gas-phase reaction TiF3Cl → TiF2Cl + F; a collision-limit estimate on ωB97M-V//PBE0-D3(BJ) (remark: not checked against measurements); log10 of an upper bound on the high-pressure rate constant in s⁻¹ (200 °C): -40.5; log10 of an upper bound on the high-pressure rate constant in s⁻¹ (300 °C): -30.3; log10 of an upper bound on the high-pressure rate constant in s⁻¹ (400 °C): -23.2